PET-MAD-S 1.6 (machine-learned potential) gives AsAuF₄ [Cmmm] a cell volume per atom of 16.3 Å³ per atom.
DFT-PBEsol predicts that Cu2STe [Cm] has a cell volume per atom of 20.1 Å³ per atom.
MACE-MPA-0 (machine-learned potential) gives Ge2Si3O10 [C2] a cell volume per atom of 22.1 Å³ per atom.
r²SCAN+rVV10 predicts that boron antimonide [P6₃/mmc] has a cell volume per atom of 23.4 Å³ per atom.